DFT results

When the acid dissociation [Ca(C₂HO₄)(H₂O)₆]⁺ ⇌ [Ca(C₂O₄)(H₂O)₆] + H⁺ in water (ligand, in any protonation state: oxalate) is calculated with LC-ωPBE-D3(BJ)/SMD//B3LYP-D4 with no outer waters and a literature proton hydration energy (remark: the same calculation in ωB97M-V/SMD missed its lab check; the method's mean absolute error on like measurements is 4.1 log units), the −log₁₀ Ka (T = 25 °C) is 4.9.

We ran r2SCAN ΔSCF on r2SCAN+rVV10 geometries on an N atom (in a molecule with no bond to the surface; bonded to H, C and N; donating an H bond to O) of intact adsorbed 1,2,4-triazole on hydroxylated α-Al2O3(0001), with 15.3 bridging OH per nm² (coverage 0.73 per nm²) (remark: not checked against measurements) and found that its core-level N 1s binding-energy shift (relative to N bonded to H, C and N in gaseous triazole) is -2.18 eV, its initial-state part of the N 1s shift (relative to N bonded to H, C and N in gaseous triazole) is -1.05 eV and its final-state (screening) part of the N 1s shift (relative to N bonded to H, C and N in gaseous triazole) is -1.13 eV.